Simulation summary

r2SCAN predicts that an In atom (bonded to 6 O; to 5 O without the defect; 3.02 Å from the defect) at interstitial H (charge -1; as a hydroxyl; nearest metals Zn at 2.5 Å, In at 2.7 Å, Ga at 2.9 Å, In at 3.0 Å and In at 3.0 Å) in amorphous InGaZnO4 (cooled at 270 K/ps) (remark: such values missed their lab check, which had only other elements; a learned potential made the glass; it may ionize in a larger cell; metals trap two of the electrons, and in HSE06 such forms are almost never as stable as charge +1; the sign means little, as η is near 1) has a quadrupole coupling C_Q of ¹¹⁵In of 243 MHz and a field-gradient asymmetry η of 0.94.